Computed values

* amorphous SiO2 with 4.1 OH per nm², band of the Si-O stretch of O bonded to Ru and Si (the lower in wavenumber of 2 such; one mode per cell) at the reacting site after the step O-H* + O-Ru(EtCp)* → (O)2Ru* + EtCpH (earlier: Ru(EtCp)(dmpd) binds at O-H and loses dmpd as Hdmpd; dmpd = 2,4-dimethylpentadienyl), 1.5 nm² cell: rev-vdW-DF2 (remark: such values missed their lab check in r2SCAN+rVV10; one small patch, and a learned potential made the glass; the product may have lower forms) harmonic frequency ω 907 cm⁻¹